Calculated properties

GaS monolayer on a polar CuInP2S6 monolayer, √3×√3 GaS on the Cu side of the 1×1 polar layer, rotated 30°, polar layer strained to match and polarized toward the interface
functional: HSE06 on r2SCAN+rVV10 geometries
remark: not checked against measurements
valence band offset (GaS VBM minus polar-layer VBM): -0.155 eV
GaS VBM vs. vacuum below the polar layer: -7.285 eV
CB offset of GaS measured from the polar layer's CB edge: 0.269 eV
EC of GaS relative to E_vac on the polar-layer side of the stack: -4.170 eV

zinc-blende InAs in F-43m, Mn on In's site
functional: r2SCAN+rVV10 with HSE06 band edges
remark: spin-orbit coupling matters here, and is left out; less sure for a partly filled d or f shell; this method missed its lab check
(-/0) acceptor level above the valence band: 0.16 eV
(-/0) acceptor level below the conduction band: 0.27 eV
experimental value: InAs (F-43m): defect level above the valence band 23 meV, or 0.023 eV (for Mn, acceptor, InMnAs alloy film, acceptor concentration up to 1.0e18 cm-3), defect level above the valence band 17 meV (for Mn, acceptor, InMnAs alloy film, lowered by acceptor concentration of 1.5e18 cm-3)